Simulation summary

crystal & symmetry & case & theory & calculated band-gap energy [eV] \\
\hline
Cd$_{2}$SSe & Pmmn, No. 59 & - & hybrid DFT (HSE06) & 0.65 \\
(100)-oriented Ti$_{3}$CN$_{2}$ surface & P4/nmm, No. 129 & 6.0 Å film & hybrid DFT (HSE06) & 0.00 \\